Task: estimate the r2SCAN on HSE06 geometries result for Si(Hf)–O(i) in monoclinic HfO2 (charge +1, spin 1/2, about C1 symmetry, nucleus: O with 3 Hf at 2.04 to 2.10 Å, 2.51 Å from the atom with the most spin).
Answer: ¹⁷O quadrupolar coupling constant C_Q 2.30 MHz and Voronoi spin population of the atom 0.029 electrons

Q: What does r2SCAN on HSE06 geometries give for V(O)–H(i) in alpha-quartz SiO2 (charge 0, spin 1/2, about C1 symmetry, nucleus: O with 2 Si at 1.61 to 1.62 Å, 1.62 Å from the atom with the most spin) (remark: this charge is never the stable one)?
A: The ¹⁷O quadrupolar coupling constant C_Q is -4.74 MHz and the Voronoi spin population of the atom is 0.080 electrons.

Task: estimate the r2SCAN on HSE06 geometries result for the V(Al) defect in corundum (Al2O3) (charge 0, spin 3/2, about C3 symmetry, nucleus: O with 3 Al at 1.76 to 1.86 Å, 2.81 Å from the atom with the most spin, mean of 3 alike) (remark: the ground state is unsure).
Answer: ¹⁷O quadrupolar coupling constant C_Q 1.79 MHz and Voronoi spin population of the atom 0.070 electrons